Task: estimate the scalar-relativistic r²SCAN result for an isolated system of one neutral oxygen atom and one neutral germanium atom (lowest state found, repulsive part of V(R), classical collision of moving Ge with stationary O, lab-frame projectile energy) (remark: not checked against measurements).
Answer: Sn at 554 eV 395 eV Å², Sn at 1662 eV 688 eV Å², Sn at 5540 eV 1080 eV Å² and Sn at 16619 eV 1460 eV Å²

Q: What does scalar-relativistic r²SCAN give for an isolated pair of neutral In and Hf atoms (lowest electronic state found, classical scattering by the repulsive part of the potential, Hf striking In at rest, by laboratory energy) (remark: not checked against measurements)?
A: The Sn at 255 eV is 660 eV Å², the Sn at 766 eV is 1270 eV Å², the Sn at 2555 eV is 2440 eV Å² and the Sn at 7664 eV is 4130 eV Å².

Q: What does scalar-relativistic r²SCAN give for the isolated neutral Sb–Sb diatomic system (lowest electronic state found, classical scattering by the repulsive part of the potential, Sb striking Sb at rest, by laboratory energy) (remark: not checked against measurements)?
A: The Sn at 200 eV is 567 eV Å², the Sn at 600 eV is 1110 eV Å², the Sn at 2000 eV is 2100 eV Å² and the Sn at 6000 eV is 3380 eV Å².

Task: estimate the scalar-relativistic r²SCAN result for an isolated system of one neutral cobalt atom and one neutral lead atom (lowest state found, repulsive part of V(R), classical collision of moving Pb with stationary Co, lab-frame projectile energy) (remark: not checked against measurements).
Answer: Sn at 452 eV 737 eV Å², Sn at 1355 eV 1410 eV Å², Sn at 4516 eV 2610 eV Å² and Sn at 13548 eV 4350 eV Å²

Q: What does scalar-relativistic r²SCAN give for an isolated system of one neutral fluorine atom and one neutral germanium atom (lowest state found, repulsive part of V(R), classical collision of moving F with stationary Ge, lab-frame projectile energy) (remark: not checked against measurements)?
A: The Sn at 126 eV is 105 eV Å², the Sn at 378 eV is 188 eV Å², the Sn at 1262 eV is 295 eV Å² and the Sn at 3785 eV is 401 eV Å².

Task: estimate the scalar-relativistic r²SCAN result for an isolated system of one neutral aluminum atom and one neutral nickel atom (lowest state found, repulsive part of V(R), classical collision of moving Ni with stationary Al, lab-frame projectile energy) (remark: not checked against measurements).
Answer: Sn at 318 eV 383 eV Å², Sn at 953 eV 697 eV Å², Sn at 3175 eV 1130 eV Å² and Sn at 9526 eV 1560 eV Å²

Q: What does scalar-relativistic r²SCAN give for an isolated system of one neutral potassium atom and one neutral nickel atom (lowest state found, repulsive part of V(R), classical collision of moving K with stationary Ni, lab-frame projectile energy) (remark: not checked against measurements)?
A: The Sn at 167 eV is 242 eV Å², the Sn at 500 eV is 438 eV Å², the Sn at 1666 eV is 789 eV Å² and the Sn at 4998 eV is 1150 eV Å².

Task: estimate the scalar-relativistic r²SCAN result for an isolated system of one neutral nitrogen atom and one neutral tungsten atom (lowest state found, repulsive part of V(R), classical collision of moving N with stationary W, lab-frame projectile energy) (remark: not checked against measurements).
Answer: Sn at 108 eV 37.3 eV Å², Sn at 323 eV 70.4 eV Å², Sn at 1076 eV 121 eV Å² and Sn at 3229 eV 174 eV Å²